crystal & symmetry & case & method & result & measured \\
\hline
rhombohedral BaNb$_2$Bi$_2$O$_{11}$ & R-3m & - & HSE06 hybrid DFT & calculated band gap 2.16 eV & - \\
monoclinic Co$_3$NiSi$_8$ & C2/m & +1.6% biaxial strain in the (100) plane & optB88-vdW & calculated band gap 0.00 eV & - \\
orthorhombic GaAlNSb & Pmm2 & - & HSE06 hybrid DFT & calculated band gap 0.00 eV & - \\
SrSnMoO6 & P312 & on the lattice of CaSnMoO6 & DFT (PBEsol) & calculated band gap 1.98 eV & - \\
GaAl2B2N5 & Cm & +2% uniaxial strain along [001] & DFT (PBEsol) & mean atomic volume 8.7 A^3/atom & - \\
hexagonal ordered Sn$_{0.75}$Si$_{0.25}$ & P-6m2 & - & GFN1-xTB (tight binding) & mean atomic volume 30.4 A^3/atom & - \\
SnMgS2 & P-6m2 & - & rev-vdW-DF2 & average electron effective mass 0.25 m0 & - \\
rhombohedral InNbCS & R3m & - & PET-OMat-S (machine-learned potential) & formation energy -0.12 eV atom⁻¹ & - \\
trigonal In$_2$Al$_4$N$_5$Sb & P3m1 & - & rev-vdW-DF2 & near-Fermi-level density of states (DOS, window half-width ≈ 0.4 eV) 0.115 states/eV per atom & - \\
rutile zinc fluoride & P4$_2$/mnm & +3% uniaxial strain along [001], other dimensions held & DFT (PBEsol) & calculated minimum direct band gap 3.302 eV & unstrained ZnF2 (P42/mnm): band gap 7.0 eV \\
rhombohedral ordered Hf$_{0.5}$Zr$_{0.5}$W$_{0.5}$Mo$_{1.5}$ & R3m & -3% biaxial strain in the (0001) plane & PET-OMat-S (machine-learned potential) & strain energy per atom 32.45 meV/atom; average in-plane stress (σ$_{xx}$ + σ$_{yy}$)/2 (tensile > 0) -9.765 GPa & - \\
sinoite (disilicon dinitride oxide) & - & +0.5% biaxial strain in the (001) plane & rSCAN & calculated minimum direct band gap 5.378 eV & - \\